First-principles data

Compound	Symmetry	Case	Theory	Remark	Result
Y3IrO	Cmcm	interstitial Si	r2SCAN	-	ΔV_rel(Si_i) 33.2 Å³; M_tot(host cell + one Si atom) − M_tot(host cell) 0.00 Bohr magnetons
In2 Mo3 O12	Pbcn	Si at an interstitial site	r2SCAN	-	ΔV_rel(Si_i) -46.5 Å³; M_tot(host cell + one Si atom) − M_tot(host cell) 2 Bohr magnetons
alpha-SrSiO3	C2/c	interstitial Si	r2SCAN	-	ΔV_rel(Si_i) 8.3 Å³; M_tot(host cell + one Si atom) − M_tot(host cell) 0.00 Bohr magnetons
Hf4 N3 Si1	P6₃/mmc	Si self-interstitial	r2SCAN	-	ΔV_rel(Si_i) 11.2 Å³; M_tot(host cell + one Si atom) − M_tot(host cell) 0.00 Bohr magnetons
Hf11 N12	P1̄	Si at an interstitial site	r2SCAN	-	ΔV_rel(Si_i) 0.5 Å³; M_tot(host cell + one Si atom) − M_tot(host cell) 0.00 Bohr magnetons
C1 Ta2 Zr1	Cmmm	Si at an interstitial site	r2SCAN	with one C atom pushed out of its site	ΔV_rel(Si_i) 18.2 Å³
Co7 W1	P6̄m2	Si at an interstitial site	r2SCAN	with one W atom pushed out of its site	ΔV_rel(Si_i) 23.0 Å³
Hf3 Ir1	I4̄2m	Si at an interstitial site	r2SCAN	-	ΔV_rel(Si_i) 22.2 Å³; M_tot(host cell + one Si atom) − M_tot(host cell) -1.7 Bohr magnetons